Simulation summary

reaction Rh(EtCp)(cod)* → Rh(EtCp)* + cod* on Rh(211) precovered with 1.1 (EtCp) per nm², 1.78 nm² cell, cod: 1,5-cyclooctadiene by harmonic transition-state theory on optB88-vdW//rev-vdW-DF2 (remark: the same calculation in rev-vdW-DF2 missed its lab check on clean surfaces' barriers; an adsorbate's ring lies on the surface, and has nearly left its metal; DFT didn't follow the whole path; may be too fast, as any rise to the separated fragments isn't counted) → log10 of the forward rate constant in s⁻¹ (200 °C) 9.1, log10 of the forward rate constant in s⁻¹ (300 °C) 9.5, log10 of the forward rate constant in s⁻¹ (400 °C) 9.9
Si₀.₅Ge₀.₅(100)-(2×1):Cl (one Cl per dimer atom), etch step (*Si)2SiCl2 → the surface without it + SiCl2(g) (SiCl2 leaving; once the site has reacted with 1 HCl), at the Si that starts bonded to Cl at 2.06, Cl at 2.07, Si at 2.36 and Si at 2.38 Å, whose 2.36 Å bond breaks, whose 2.38 Å bond breaks, 1.22 nm² cell by r2SCAN+rVV10 (remark: includes the strain of a crowded layer; one random arrangement of the alloy; other bonds change too) → zero-point correction to the activation barrier -0.06 eV, zero-point correction to the reaction energy (to the separated products) -0.09 eV
(OH + H)/Si(100)-(2×1) (one pair per dimer, all OH on one side of the row), Ti atom (bonded to 4 Br, and to O of the surface) of intact adsorbed TiBr4, surface coverage 0.85 nm⁻² by PBEsol ΔSCF on r2SCAN+rVV10 geometries (remark: not checked against measurements; the surface is metastable, as it has a lower form; less sure, as electrons probably drifted into a level that the hole pulls down; less sure for a transition metal in a compound) → core-level Ti 2p3/2 binding-energy shift (relative to Ti bonded to 4 Br in gaseous TiBr4) -2.72 eV
a Si dangling bond (backed by three Si) near the interface of HfSiO4 on Si(001), 0.6 Å into the Si from interface 1, the upper (001) face of Si against HfSiO4, total charge 0, reaction: Si• + H2S → Si-SH + H by r2SCAN+rVV10 (remark: one path at one site in one model; the released atom ends up bonded, not free; an end point may not be fully relaxed; the path dips below its start; not checked against measurements) → energy of the initial state relative to the neutral dangling bond alone and H2S in the gas 0.02 eV
amorphous SiO₂ surface bearing 1.4 free OH groups per square nanometer, etch step (*O)2Si(OH)2 + H2O(g) + H2O(g) → (*O)Si(OH)3 + *OH + H2O(g) (H2O breaking the Si-O back bond, with a second H2O as the proton's relay; once the site has reacted with 1 H2O), Si site, reactant r(Si-O) = 1.61, 1.63, 1.63, 1.64 Å, rupture of the 1.61 Å bond, A_cell = 1.45 nm² by RPBE//r2SCAN+rVV10 (remark: not checked against measurements; a better way to the gas may need less; one patch of a glass that a learned potential made; one site of one small amorphous model; the surface is metastable, as it has a lower form) → desorption energy of the gaseous product 0.03 eV
amorphous In-Ga oxide (In:Ga = 1:2), O atom (bonded to 1 In and 2 Ga; 3.12 Å from the defect) at an O vacancy holding two H (charge +2; as one H on metal and a hydroxyl; the missing O was bonded to 2 In and 1 Ga; nearest metals Ga at 1.9 Å, In at 2.7 Å, Ga at 3.0 Å, Ga at 3.2 Å and In at 3.4 Å) by r2SCAN (remark: not checked against measurements; a learned potential made the glass; without the cell's charged background, about 0.2 eV higher per unit of positive charge; with the core hole its sign may differ) → initial-state O 1s binding-energy shift (relative to its element's mean in the defect-free film) 0.40 eV, initial-state O 1s binding-energy shift (relative to the same atom without the defect) -0.17 eV
m-HfO₂, calcium-for-hafnium substitution neighboring the oxygen vacancy, charge +1, spin 1/2, on the O site with 3 Hf at a mean 2.08 Å, about C1 symmetry, nucleus: O with 3 Hf at 2.04 to 2.19 Å, 2.54 Å from the atom with the most spin by HSE06 (remark: this charge is never the stable one) → principal ¹⁷O hyperfine value (smallest in size) -2.54 MHz, principal ¹⁷O hyperfine value (middle in size) -3.10 MHz, principal ¹⁷O hyperfine value (largest in size) -50.2 MHz, core-polarization part of the isotropic ¹⁷O hyperfine coupling 13.3 MHz
Gd,Ti-codoped polar orthorhombic (Pca2_1) Hf₀.₅Zr₀.₅O₂ with Gd on 6.25% and Ti on 3.12% of the cation sites and compensating vacancies on 1.56% of the O sites, cell and ions relaxed to zero stress, single Zr₁₅Hf₁₄Gd₂TiO₆₃ SQS cell, single-domain state, 1 along the long axis, 3 along P measured from the fluorite phase by r2SCAN+rVV10 (remark: not checked against measurements; uncertain, as one strain is very soft) → piezoelectric constant d31 -2.4 pm/V, piezoelectric constant d32 -2.3 pm/V, piezoelectric constant d15 -2.1 pm/V, piezoelectric constant d24 9.1 pm/V